Task: estimate the HISS result for the O-site Cl dopant in a-InGaZnO4 (at an O site originally bonded to Ga at 1.83 Å, Zn at 1.93 Å, Zn at 1.96 Å) (remark: a learned potential made the glass; not checked against measurements; one site in one model; one of its charges may have a lower form; includes a lasting rearrangement of the glass).
Answer: (+/-) transition level below the conduction band -1.27 eV

Q: What does HSE06 (relaxed in HSE06) give for N on O's site in amorphous Ga-Zn oxide (Ga:Zn = 5:1) (at an O site originally bonded to Ga at 1.84 Å, Ga at 1.88 Å, Ga at 1.90 Å) (remark: a learned potential made the glass; not checked against measurements, and a related check on crystals missed; the RPA puts such levels lower in energy; one site in one model)?
A: The (+/-) transition level below the conduction band is 1.70 eV.